Computed values

orthorhombic AgAsS (space group Pnma), (011) slab
functional: r2SCAN+rVV10
workfunction: 5.23 eV

monoclinic Cu2Ga5O2N (space group P21/c)
functional: DFT-r2SCAN
ρ_calc: 6.23 g/cm3
ΔE vs. competing phases: 88 meV atom⁻¹
cohesive energy per atom: 4.04 eV atom⁻¹
density of states at the Fermi energy: 0.12 per eV per atom

cubic TaMn3C (space group Pm-3m)
functional: DFT-r2SCAN
ΔE_f: 0.02 eV atom⁻¹

monoclinic W2O5I2 (space group C2/m)
functional: r2SCANh
theoretical E_g: 1.08 eV